{"formula": "clean c-TaN(100) with a distorted structure", "case": "surface Ta atom (bonded to 5 N, and to Cl of the adsorbate; 0.6 Å below the adsorbate-free surface's top heavy atom) beside reacted ClF3 (split into Cl (on Ta) and 3 × F (on Ta)), coverage 0.65 per nm²", "xc": "PBEsol ΔSCF on r2SCAN+rVV10 geometries", "remark": "its lab check passed, but had no case like this; the thin slab distorts; the surface is metastable, as it has a lower form; the slab is probably too thin, so it may be 0.4 eV off; other products may be lower", "tantalum 4f7/2 core-electron binding energy shift (ΔCEBE) from the same level in the substrate [eV]": 0.08}